First-principles data

Within RPBE, diffusion of the pair of substitutional Mg and a vacancy on Al sites along the Σ5 (210)[001] symmetric tilt grain boundary in L12 Al3Sc (remark: not checked against measurements) is found to have a migration barrier (along [001]) of 0.78 eV, a migration barrier (along [1-20]) of 1.02 eV, a migration barrier in the easiest direction minus the bulk's of -0.17 eV and a migration barrier in the easiest direction minus the bulk's, plus the segregation energy of -1.14 eV. Within r2SCAN, an In atom (bonded to 6 O; 2.92 Å from the defect) at interstitial H (charge -1; as H on metal; nearest metals Ga at 1.7 Å, In at 2.1 Å, In at 2.1 Å, In at 2.9 Å and Ga at 3.2 Å) in amorphous multicomponent oxide with In, Ga and Zn cations in a mole ratio of 3:2:1 (remark: such values missed their lab check, which had only other elements; a learned potential made the glass; usually not the lowest form at this charge) is found to have a quadrupole coupling C_Q of ¹¹⁵In of 143 MHz and a field-gradient asymmetry η of 0.64. Within transition-state theory on RPBE//r2SCAN+rVV10, the reaction O-AlEt2* + H2O2 → O-AlEt(OEt)* + H2O (oxidant's insertion; following O-H* + AlEt3 → O-AlEt2* + C2H6; the grafted Al is bonded to one O and one OH of the surface) on hydroxylated α-Al2O3(0001) surface (15.3 bridging OH nm⁻²) (1.37 nm² surface cell) (remark: not checked against measurements) is found to have a log10 of the rate constant of crossing the barrier in s⁻¹ (from the adsorbed state, 300 °C) of 6.9 and a log10 of the rate constant of crossing the barrier in s⁻¹ (from the adsorbed state, 400 °C) of 7.7. Within HISS, an O vacancy with added NH near the interface of amorphous HfO2 on amorphous SiO2 (z = 0.3 Å into amorphous HfO2, with z = 0 at interface 1) (remark: one site in one model; a lower structure may be missing; not checked against measurements) is found to have a passivation reaction energy (negative if exothermic) exchanging atoms with N2 molecules and H2 molecules (Fermi level at mid-gap of amorphous HfO2) of -1.79 eV and a passivation reaction energy (negative if exothermic) from NH3, releasing H2 (Fermi level at mid-gap of amorphous HfO2) of -0.57 eV. Ti(Ga)-O(i) in β-Ga2O3 (charge 0, spin 1/2, on the Ga site with 6 O at a mean 2.00 Å, about C1 symmetry, nucleus: Ga with 4 O at 1.83 to 1.90 Å, 2.38 Å from the atom with the most spin) was studied in r2SCAN on HSE06 geometries (remark: this charge is never the stable one), where its quadrupole coupling eQVzz/h of ⁶⁹Ga equals 24.4 MHz and its net spin on the atom (in its Voronoi cell) equals -0.004 electrons. Within HSE06-D3(BJ)//r2SCAN+rVV10, the etch step (*Si)3Si(OH) + OH(g) → Si-O-Si, with the radical bridging the two atoms whose bond has parted (OH• breaking the Si-Si back bond) on Si(111) whose top-layer Si atoms each carry one H (1.15 nm² surface cell) (remark: not checked against measurements; its electronic state is in doubt) is found to have a reaction energy (from the separated reactants to the product) of -1.84 eV. gaseous InHFCl (name: chlorofluorohydridoindium) was studied in binary-encounter-Bethe (BEB) theory on G0W0 levels//ωB97X-D3(BJ) (remark: not checked against measurements), where its total electron-impact ionization cross section at 12 eV equals 0.0200 Å², its total electron-impact ionization cross section at 15 eV equals 0.923 Å², its total electron-impact ionization cross section at 20 eV equals 2.80 Å², its total electron-impact ionization cross section at 30 eV equals 5.39 Å², its total electron-impact ionization cross section at 50 eV equals 7.91 Å² and its total electron-impact ionization cross section at 70 eV equals 8.67 Å². Within RPBE//rev-vdW-DF2, the reaction 5 Sc(MeCp)3(g) + 9/2 SiCl4(g) → Sc5Si3(s) + 15 cyclo[C(CH2)CHCHCHCH](g) + 3/2 SiCl2(g) + 15 HCl(g) (remark: this method missed its lab check, putting depositions too far uphill) is found to have an electronic reaction energy of 36.64 eV, a reaction free energy with each gas at 1 bar (200 °C) of 17.99 eV, a reaction free energy with each gas at 1 bar (300 °C) of 14.65 eV and a reaction free energy with each gas at 1 bar (400 °C) of 11.30 eV.